CeVCl6 (space group C2/m) | r2SCAN+U+rVV10 | volume: 26.2 Å³/atom
ZrNiGa₅ (space group #123) | r2SCAN | resistivity times mean free path along worst axis: 19.5 ×10⁻¹⁶ Ω m²
LaRuP (space group #198) | r2SCAN (remark: elastically unstable) | density: 7.23 g/cm³
Ba₂AlGe₂ (space group #72) | r2SCAN | states at the Fermi level per eV per atom of its element (Ba 5d): 0.29 | states at the Fermi level per eV per atom of its element (Al 3p): 0.037 | states at the Fermi level per eV per atom of its element (Ge 4s): 0.013 | states at the Fermi level per eV per atom of its element (Ge 4p): 0.91